orthorhombic CdYCsSe3 (Cmcm, orthorhombic), V_Cs by r2SCAN+rVV10 with HSE06 band edges (remark: further charges may be stable) => emission FWHM at 300 K for electron capture in charge state 0 0.52 eV
β-Si3N4, interstitial Cr (Cr_i) diffusion, +1 charge state, unpaired electrons: 5 by HSE06 (remark: this method missed its lab check) => E_m along [0 0 1] 0.11 eV
rocksalt PbSe (Fm-3m, cubic), Pb_Se by r2SCAN+rVV10 with HSE06 band edges => unpaired electron number in the q = +4 state 0.00, unpaired electron number in the q = +2 state 0.00, unpaired electron number in the q = 0 state 2, unpaired electron number in the q = -1 state 1, unpaired electron number in the q = -2 state 0.00
triclinic RhAgF6 (P-1, triclinic), V_F⁰, Wyckoff 2i, x = 0.12, y = 0.57, z = 0.28, fluorine-rich growth by r2SCAN => formation energy 2.70 eV
CaSi2O5 (P-1), C on O's site, site 2i at 0.07 0.2 0.39 by HSE06 (remark: further charges may be stable) => acceptor level (0/-1) above E_v 3.46 eV, acceptor level (0/-1) below E_c 3.48 eV, double acceptor level (-1/-2) above E_v 4.19 eV, double acceptor level (-1/-2) below E_c 2.75 eV
tetragonal GaCu2BS4 (I-4, tetragonal), Si_Ga, growth conditions giving the lowest defect formation energy by r2SCAN with HSE06 band edges => defect formation energy at mid-gap 1.39 eV
tetragonal Cu4O3 (I41/amd, tetragonal), V_O⁰, under O-rich growth conditions, 4a site at x = 0, y = 0.75, z = 0.12 by r2SCAN => formation energy before geometry optimization 3.48 eV, ΔM_net 0.0 μ_B
beta-Ga2O3 (C2/m), N on O's site next to Zr on Ga's site by r2SCAN => lowest energy found at a separation of 3.64 Å relative to the nearest-neighbor pair (charge state 0) -0.01 eV